{"formula": "monoclinic La₅CoRh", "sg": "No. 11", "xc": "r2SCAN meta-GGA", "number of electrons in occupied 4d states per Rh atom": 8.3, "E_F-referenced center of mass of the occupied Rh 4d partial DOS [eV]": -2.79}
{"formula": "Ca5Zr3F22", "sg": "P21212", "xc": "r2SCAN meta-GGA", "number of electrons in occupied 4d states per Zr atom": 1.4, "Zr 4d-band center vs. VBM (occupied states) [eV]": -3.26, "number of electrons in occupied 2p states per F atom": 5.7, "F 2p-band center vs. VBM (occupied states) [eV]": -1.76}
{"formula": "tetragonal MgIn₂Ga₉", "sg": "No. 123", "xc": "r2SCAN meta-GGA", "number of electrons in occupied 5s states per In atom": 1.2, "E_F-referenced center of mass of the occupied In 5s partial DOS [eV]": -4.43, "number of electrons in occupied 5p states per In atom": 1.6, "E_F-referenced center of mass of the occupied In 5p partial DOS [eV]": -3.97, "number of electrons in occupied 4s states per Ga atom": 1.2, "E_F-referenced center of mass of the occupied Ga 4s partial DOS [eV]": -5.54}
{"formula": "rhombohedral Ni₆Pt₁₂Cu", "sg": "No. 148", "xc": "r2SCAN meta-GGA", "number of electrons in occupied 3d states per Ni atom": 8.7, "E_F-referenced center of mass of the occupied Ni 3d partial DOS [eV]": -2.08, "number of electrons in occupied 5d states per Pt atom": 9.0, "E_F-referenced center of mass of the occupied Pt 5d partial DOS [eV]": -3.59, "number of electrons in occupied 3d states per Cu atom": 9.7, "E_F-referenced center of mass of the occupied Cu 3d partial DOS [eV]": -2.51}
{"formula": "hexagonal NdCuSi", "sg": "No. 194", "xc": "r2SCAN meta-GGA", "number of electrons in occupied 5d states per Nd atom": 2.1, "E_F-referenced center of mass of the occupied Nd 5d partial DOS [eV]": -2.45, "number of electrons in occupied 3d states per Cu atom": 9.7, "E_F-referenced center of mass of the occupied Cu 3d partial DOS [eV]": -3.40, "number of electrons in occupied 3p states per Si atom": 3.4, "E_F-referenced center of mass of the occupied Si 3p partial DOS [eV]": -2.27}
{"formula": "trigonal Ba₃Fe₂NbO₉", "sg": "No. 164", "xc": "r2SCAN+U", "number of electrons in occupied 2p states per O atom": 5.1, "E_F-referenced center of mass of the occupied O 2p partial DOS [eV]": -2.62}
{"formula": "orthorhombic Y₂Ag₃Sn", "sg": "No. 69", "xc": "r2SCAN meta-GGA", "number of electrons in occupied 4d states per Y atom": 2.1, "E_F-referenced center of mass of the occupied Y 4d partial DOS [eV]": -2.07, "number of electrons in occupied 4d states per Ag atom": 9.8, "E_F-referenced center of mass of the occupied Ag 4d partial DOS [eV]": -5.00, "number of electrons in occupied 5s states per Sn atom": 1.4, "E_F-referenced center of mass of the occupied Sn 5s partial DOS [eV]": -7.67}
{"formula": "monoclinic AuAsO₃", "sg": "No. 12", "xc": "r2SCAN meta-GGA", "number of electrons in occupied 5d states per Au atom": 9.5, "E_F-referenced center of mass of the occupied Au 5d partial DOS [eV]": -3.45, "number of electrons in occupied 4s states per As atom": 0.7, "E_F-referenced center of mass of the occupied As 4s partial DOS [eV]": -12.32, "number of electrons in occupied 4p states per As atom": 1.2, "E_F-referenced center of mass of the occupied As 4p partial DOS [eV]": -8.13}